{"formula": "ScCrO4", "sg": "Cmcm", "case": "vanadium substitutional on chromium, on 1 of 6 sublattice sites", "xc": "r2SCAN+rVV10", "remark": "doubtful: it includes the strain energy of another functional's geometry", "energy of substitution [eV]": -2.8}
{"formula": "B-type Sc2O3", "case": "point defect Ru_Sc (site 2 of 3), on 1 of 12 sublattice sites", "xc": "SevenNet-l3i5 (machine-learned potential)", "energy of substitution [eV]": 7.9}
{"formula": "Zr5Pt3", "sg": "P63/mcm", "case": "point defect Nb_Zr (8-fold site), on 1 of 20 sublattice sites", "xc": "HSE06", "energy of substitution [eV]": 0.1}
{"formula": "D019 Ti3Sn", "sg": "P63/mmc", "case": "Pb substituting for Sn, 1 in 6", "xc": "LDA", "remark": "doubtful: it includes the strain energy of another functional's geometry", "energy of substitution [eV]": 0.9}
{"formula": "filled skutterudite LaRu4As12", "case": "point defect Pb_As, on 1 of 24 sublattice sites", "xc": "rev-vdW-DF2", "remark": "doubtful: it includes the strain energy of another functional's geometry", "energy of substitution [eV]": 1.7}
{"formula": "K3NO3", "sg": "I4cm", "case": "S substituting for O (6-fold site), 1 in 12", "xc": "PBEsol", "energy of substitution [eV]": 0.7}
{"formula": "Nb3Si2", "sg": "P4/mbm", "case": "point defect Ir_Nb (6-fold site), on 1 of 18 sublattice sites", "xc": "rev-vdW-DF2", "remark": "doubtful: it includes the strain energy of another functional's geometry", "energy of substitution [eV]": 1.2}
{"formula": "Pt2Si3", "sg": "P63/mmc", "case": "Co substituting for Si (4-fold site), 1 in 18", "xc": "MACE-MPA-0 (machine-learned potential)", "energy of substitution [eV]": 0.4}
{"formula": "Y8Ge5S", "sg": "I-4", "case": "point defect Al_Ge (site 2 of 2), on 1 of 10 sublattice sites", "xc": "r2SCAN", "energy of substitution [eV]": 1.6}
{"formula": "SnWO5", "sg": "C2", "case": "Al substituting for Sn, 1 in 4", "xc": "r2SCAN", "energy of substitution [eV]": -1.7}
{"formula": "Zr3Ti2NbN6", "sg": "P3m1", "case": "V substituting for Nb, 1 in 4", "xc": "r2SCAN", "remark": "doubtful: the cells may differ in a second way, such as a distortion that only some of them made, so their differences needn't come from the stated change", "energy of substitution [eV]": -0.2}
{"formula": "GeSi12C", "sg": "R3m", "case": "point defect Ga_Ge, on 1 of 4 sublattice sites", "xc": "r2SCAN", "energy of substitution [eV]": 0.5}
{"formula": "orthorhombic MgSiN2", "case": "point defect Be_Mg, on 1 of 8 sublattice sites", "xc": "r2SCAN+rVV10", "remark": "doubtful: the cell isn't fully relaxed", "energy of substitution [eV]": 0.6}
{"formula": "Co3Si", "sg": "P63/mmc", "case": "point defect Ir_Si, on 1 of 6 sublattice sites", "xc": "r2SCAN+SOC", "energy of substitution [eV]": 1.7}
{"formula": "BaLaRu2Ge2", "sg": "P4mm", "case": "point defect Pt_Ru, on 1 of 8 sublattice sites", "xc": "PBEsol", "energy of substitution [eV]": -0.8}
{"formula": "TaSnSSe3", "sg": "P3m1", "case": "Bi substituting for S, 1 in 4", "xc": "HSE06+D3(BJ)", "remark": "doubtful: it includes the strain energy of another functional's geometry", "energy of substitution [eV]": 2.4}
{"formula": "CuSiO3", "sg": "Pmma", "case": "substitutional B impurity at the Cu site, 1 of 8 replaced", "xc": "HSE06+D3(BJ)", "remark": "not the ground state", "energy of substitution [eV]": 0.8}
{"formula": "V2GaC", "sg": "P63/mmc", "case": "point defect Ag_Ga, on 1 of 8 sublattice sites", "xc": "PBEsol", "energy of substitution [eV]": 1.2}
{"formula": "La5SnTe4", "sg": "I4/m", "case": "point defect Lu_La (next to 1 Sn and 5 Te), on 1 of 15 sublattice sites", "xc": "optPBE-vdW", "energy of substitution [eV]": 1.0}
{"formula": "LaYPd6", "sg": "P4/mmm", "case": "point defect Ca_Y, on 1 of 4 sublattice sites", "xc": "PBEsol", "remark": "doubtful", "energy of substitution [eV]": 1.6}
{"formula": "Hf2ZrIrAu2Al3", "sg": "Amm2", "case": "Ti substituting for Zr, 1 in 4", "xc": "MS1", "remark": "doubtful: it includes the strain energy of another functional's geometry", "energy of substitution [eV]": 0.6}
{"formula": "luzonite (Cu3AsS4)", "case": "point defect Au_As, on 1 of 4 sublattice sites", "xc": "PET-OMat-S (machine-learned potential)", "energy of substitution [eV]": 1.1}
{"formula": "ScPt2Si2", "sg": "P4/nmm", "case": "point defect Zr_Sc, on 1 of 8 sublattice sites", "xc": "HSE06", "remark": "doubtful: it includes the strain energy of another functional's geometry", "energy of substitution [eV]": 0.1}
{"formula": "CrV2S4", "sg": "P-1", "case": "point defect P_S (5-fold site), on 1 of 16 sublattice sites", "xc": "MACE-MPA-0 (machine-learned potential)", "energy of substitution [eV]": 0.8}